Calculated properties

- copper aluminum diselenide (CuAlSe2) [C2]: r²SCAN+D3(BJ) Voigt–Reuss–Hill shear modulus 19.06 GPa, Young's modulus (Voigt–Reuss–Hill average) 47.71 GPa, Poisson's ratio (Hill) 0.251
- Na2LiRh3S6 [R-3]: PET-OMat-S (machine-learned potential) Voigt–Reuss–Hill shear modulus 33.53 GPa, Young's modulus (Voigt–Reuss–Hill average) 86.37 GPa, maximum phonon frequency at Γ (simulation cell) 338.9 cm^-1, mixing enthalpy with respect to P-3m1 LiRhS2 and P-3m1 NaRhS2 13.91 meV atom⁻¹, Poisson's ratio (Hill) 0.288, polycrystalline longitudinal sound velocity 5.077 km/s
- NSnZr3 [Cmcm]: PET-OMAD-S (machine-learned potential) Voigt–Reuss–Hill shear modulus 64.26 GPa, Young's modulus (Voigt–Reuss–Hill average) 165.8 GPa, Poisson's ratio (Hill) 0.290, polycrystalline longitudinal sound velocity 5.368 km/s, v_t (polycrystal) 2.917 km/s, Debye temperature from elastic constants 370.6 K
- Ag3Ga2InSe6 [C2/m]: PET-OMAD-S (machine-learned potential) Voigt–Reuss–Hill shear modulus 22.42 GPa, Young's modulus (Voigt–Reuss–Hill average) 60.91 GPa, maximum phonon frequency at Γ (simulation cell) 181.4 cm^-1, mixing enthalpy with respect to R-3m AgInSe2 and R-3m AgGaSe2 4.964 meV atom⁻¹, Poisson's ratio (Hill) 0.358, polycrystalline longitudinal sound velocity 3.769 km/s
- Sr2CaGa2P4 [P1]: MACE-MPA-0+D3(BJ) (machine-learned potential) Voigt–Reuss–Hill shear modulus 30.32 GPa, Young's modulus (Voigt–Reuss–Hill average) 77.44 GPa, maximum phonon frequency at Γ (simulation cell) 349.3 cm^-1, mixing enthalpy with respect to C2/c Sr3Ga2P4 and C2/c Ca3Ga2P4 1.659 meV atom⁻¹, Poisson's ratio (Hill) 0.277, polycrystalline longitudinal sound velocity 5.100 km/s
- La2Pd2Zn [C2/m]: MACE-MPA-0 (machine-learned potential) Voigt–Reuss–Hill shear modulus 16.70 GPa, Young's modulus (Voigt–Reuss–Hill average) 46.11 GPa, Poisson's ratio (Hill) 0.380, polycrystalline longitudinal sound velocity 3.310 km/s, v_t (polycrystal) 1.454 km/s, Debye temperature from elastic constants 170.9 K
- Pb6S7Sn [R-3]: MACE-MPA-0 (machine-learned potential) Voigt–Reuss–Hill shear modulus 24.41 GPa, Young's modulus (Voigt–Reuss–Hill average) 63.03 GPa, elastic stiffness c11 81.05 GPa, elastic stiffness c12 29.36 GPa, elastic stiffness c13 40.16 GPa, elastic stiffness c33 70.60 GPa
- In2Po5 [C2/m]: PET-MAD-S 1.6+D3(BJ) (machine-learned potential) Voigt–Reuss–Hill shear modulus 10.33 GPa, Young's modulus (Voigt–Reuss–Hill average) 27.06 GPa, Poisson's ratio (Hill) 0.309
- Ca2PSbSr [P4mm]: SevenNet-l3i5 (machine-learned potential) (remark: doubtful: it relaxed to a cell whose proportions differ from the given one's by over 8%) Voigt–Reuss–Hill shear modulus 9.87 GPa, Young's modulus (Voigt–Reuss–Hill average) 26.24 GPa, elastic stiffness c11 54.78 GPa, elastic stiffness c12 14.28 GPa, elastic stiffness c13 19.28 GPa, elastic stiffness c33 26.96 GPa
- ordered CsPbI1.5Br1.5 [Pmc2_1]: PET-MAD-S 1.6 (machine-learned potential) Voigt–Reuss–Hill shear modulus 5.54 GPa, Young's modulus (Voigt–Reuss–Hill average) 14.63 GPa, maximum phonon frequency at Γ (simulation cell) 139.2 cm^-1, mixing enthalpy with respect to Pnma CsPbBr3 and Pnma CsPbI3 10.43 meV atom⁻¹, Poisson's ratio (Hill) 0.321, polycrystalline longitudinal sound velocity 2.035 km/s
- Co3CuPt4 [P4/mmm]: EAM (force field) Voigt–Reuss–Hill shear modulus 63.18 GPa, Young's modulus (Voigt–Reuss–Hill average) 173.3 GPa, elastic stiffness c11 328.5 GPa, elastic stiffness c12 156.4 GPa, elastic stiffness c13 202.0 GPa, elastic stiffness c33 249.9 GPa
- Ba2CuO7Si2 [P-42_1m]: HSE06 Voigt–Reuss–Hill shear modulus 43.75 GPa, Young's modulus (Voigt–Reuss–Hill average) 113.2 GPa, elastic stiffness c11 166.8 GPa, elastic stiffness c12 72.09 GPa, elastic stiffness c13 58.97 GPa, elastic stiffness c33 123.3 GPa
- Cr5Ir4 [I4/mmm]: MACE-MPA-0 (machine-learned potential) Voigt–Reuss–Hill shear modulus 123.0 GPa, Young's modulus (Voigt–Reuss–Hill average) 305.4 GPa, elastic stiffness c11 365.6 GPa, elastic stiffness c12 96.47 GPa, elastic stiffness c13 133.5 GPa, elastic stiffness c33 318.6 GPa
- ordered PtTeSe1.5S2.5 [P1]: r²SCAN+rVV10 Voigt–Reuss–Hill shear modulus 17.90 GPa, Young's modulus (Voigt–Reuss–Hill average) 46.11 GPa, Poisson's ratio (Hill) 0.288, mixing enthalpy with respect to C2/m PtTeSe4 and C2/m PtTeS4 0.036 meV atom⁻¹
- Pd3Cu7 [C2/m]: MEAM (force field) Voigt–Reuss–Hill shear modulus 51.54 GPa, Young's modulus (Voigt–Reuss–Hill average) 139.8 GPa, Poisson's ratio (Hill) 0.356, polycrystalline longitudinal sound velocity 4.701 km/s, v_t (polycrystal) 2.222 km/s, Debye temperature from elastic constants 323.8 K
- Li2ZrCoCu2Al3 [Amm2]: PET-OMat-S (machine-learned potential) Voigt–Reuss–Hill shear modulus 30.37 GPa, Young's modulus (Voigt–Reuss–Hill average) 81.18 GPa, maximum phonon frequency at Γ (simulation cell) 386.7 cm^-1, Poisson's ratio (Hill) 0.337, polycrystalline longitudinal sound velocity 5.156 km/s, v_t (polycrystal) 2.558 km/s
- Co2Cu3Pt4 [C2/m]: EAM (force field) Voigt–Reuss–Hill shear modulus 53.28 GPa, Young's modulus (Voigt–Reuss–Hill average) 146.7 GPa, maximum phonon frequency at Γ (simulation cell) 241.2 cm^-1, Poisson's ratio (Hill) 0.376, polycrystalline longitudinal sound velocity 4.107 km/s, v_t (polycrystal) 1.828 km/s
- TiAuAl2 [P4/mmm]: PET-OMat-S (machine-learned potential) Voigt–Reuss–Hill shear modulus 62.57 GPa, Young's modulus (Voigt–Reuss–Hill average) 160.2 GPa, elastic stiffness c11 195.8 GPa, elastic stiffness c12 86.52 GPa, elastic stiffness c13 86.43 GPa, elastic stiffness c33 182.6 GPa
- In2MnMoO6 [R3]: PET-OMat-S (machine-learned potential) Voigt–Reuss–Hill shear modulus 41.40 GPa, Young's modulus (Voigt–Reuss–Hill average) 113.2 GPa, elastic stiffness c11 225.5 GPa, elastic stiffness c12 142.5 GPa, elastic stiffness c13 96.81 GPa, elastic stiffness c33 176.2 GPa
- Na2LaSbTe2S2 [P2/m]: HSE06 Voigt–Reuss–Hill shear modulus 20.57 GPa, Young's modulus (Voigt–Reuss–Hill average) 51.13 GPa, Poisson's ratio (Hill) 0.243, polycrystalline longitudinal sound velocity 3.693 km/s, v_t (polycrystal) 2.152 km/s, Debye temperature from elastic constants 230.7 K
- K4Ag2Au2Se3S [Imm2]: MACE-MPA-0 (machine-learned potential) Voigt–Reuss–Hill shear modulus 14.65 GPa, Young's modulus (Voigt–Reuss–Hill average) 38.06 GPa, maximum phonon frequency at Γ (simulation cell) 228.0 cm^-1, mixing enthalpy with respect to P-6m2 K2AgAuS2 and P-6m2 K2AgAuSe2 -0.120 meV atom⁻¹, Poisson's ratio (Hill) 0.299, polycrystalline longitudinal sound velocity 3.172 km/s
- Ba3Ag5 [Cmcm]: MACE-MPA-0 (machine-learned potential) Voigt–Reuss–Hill shear modulus 12.55 GPa, Young's modulus (Voigt–Reuss–Hill average) 31.46 GPa, Poisson's ratio (Hill) 0.253, polycrystalline longitudinal sound velocity 2.508 km/s, v_t (polycrystal) 1.442 km/s, Debye temperature from elastic constants 149.1 K
- CdHg4S6Zn [Cm]: PET-OMat-S (machine-learned potential) Voigt–Reuss–Hill shear modulus 18.82 GPa, Young's modulus (Voigt–Reuss–Hill average) 50.38 GPa, Poisson's ratio (Hill) 0.338, polycrystalline longitudinal sound velocity 3.485 km/s, v_t (polycrystal) 1.722 km/s, Debye temperature from elastic constants 195.4 K
- AgAuGa2Mg2Zr [P2/m]: PET-MAD-S 1.6 (machine-learned potential) Voigt–Reuss–Hill shear modulus 43.93 GPa, Young's modulus (Voigt–Reuss–Hill average) 112.7 GPa, maximum phonon frequency at Γ (simulation cell) 288.1 cm^-1, mixing enthalpy with respect to R-3m Mg2ZrAu2Ga2 and R-3m Mg2ZrAg2Ga2 2.819 meV atom⁻¹, Poisson's ratio (Hill) 0.283, polycrystalline longitudinal sound velocity 4.435 km/s